Calculated properties

rhombohedral KNaSrCaI6 (space group R3) by HSE06 → calculated energy gap 5.20 eV
monoclinic Pd3IrGe4 (space group C2/m) by HSE06 → calculated energy gap 0.00 eV
TiSnTeS3, freestanding sheet by r2SCAN → calculated energy gap 0.00 eV
AsNi2GaO6 (space group R3) by PBEsol → calculated energy gap 0.20 eV
CoNiInSb (space group Pmma) by PBEsol+SOC → calculated energy gap 0.00 eV
orthorhombic Co2Pd2Cu3 (space group Imm2), +2% [100] uniaxial strain, lateral dimensions fixed by HSE06 → calculated energy gap 0.00 eV
trigonal SrAlGeH (space group P3m1) by HSE06@PBE → calculated energy gap 1.22 eV
CoNiW2P4 (space group P-3m1) by LDA (VWN) → calculated energy gap 0.00 eV
CCl3F3Ge (space group C2/m), on the lattice of CCl3F3Si by LDA → calculated energy gap 4.63 eV
hexagonal FeWP2 (space group P-6m2) by HSE06 → calculated energy gap 0.00 eV
tetragonal NpNi2Ge2 (space group I4/mmm) by rVV10 (remark: not the ground state) → calculated energy gap 0.00 eV
In4SiS4 (space group Cc) by HSE06 → calculated energy gap 0.97 eV